Calculated properties

Formula & Symmetry & System & Method & E$_{vac}$ − E$_{CBM}$ [eV] \\
\hline
Ca$_3$TeO$_6$ (tricalcium tellurate) & P2$_1$/c, No. 14 & (010) surface plane, terminated by O over O and CaO, from the bulk band edges & r2SCAN & 2.36 \\
CaIn$_2$O$_4$ (calcium indium oxide) & Fd$\bar{3}$m, No. 227 & (100) surface plane, terminated by a half-occupied layer of Ca over 2 O, from the bulk band edges & r2SCAN & 3.26 \\
VP2O7 & Fdd2 & (100) surface, ending in O over P, from the bulk band edges & HSE06 & 5.02 \\
calcium metagermanate wollastonite(001) surface & P$\bar{1}$, No. 2 & terminated by O over Ca and GeO, from the bulk band edges & HSE06 & 1.96 \\
chromatite (calcium chromate(VI)) & - & (101) surface plane, terminated by O over Cr, O and 2 O, from the bulk band edges & HSE06 & 6.21 \\
Y$_2$ZrS$_5$(110) surface & Pnma, No. 62 & terminated by S over 2 S, from the bulk band edges & r2SCAN & 4.25 \\
Pb$_4$Zr$_3$TiO$_{12}$ (PZT 75/25) & I4mm, No. 107 & (100) surface plane, terminated by a half-occupied layer of Pb$_4$O$_4$ over Zr$_3$TiO$_8$, from the bulk band edges & r2SCAN & 2.92 \\
thortveitite-type scandium pyrosilicate(111) surface & - & terminated by O over ScO, from the bulk band edges & HSE06 & 1.66 \\
Lu$_2$Si$_2$O$_7$ (lutetium disilicate) & P4$_3$2$_1$2, No. 96 & (100) surface plane, terminated by O (out of LuSiO$_2$) over a half-occupied layer of O, a half-occupied layer of O and LuSiO, from the bulk band edges & r2SCAN & 2.59 \\
LaPtO$_3$(010) surface & Pbcm, No. 57 & terminated by LaO$_2$ over Pt, from the bulk band edges & r2SCAN & 4.76 \\
Ba$_2$LuSbO$_6$(111) surface & Fm$\bar{3}$m, No. 225 & terminated by a half-occupied layer of Lu over BaO$_3$, from the bulk band edges & r2SCAN & -1.01 \\
La(CN$_2$)F(110) surface & Cmcm, No. 63 & terminated by F over La, from the bulk band edges & r2SCAN & 2.52 \\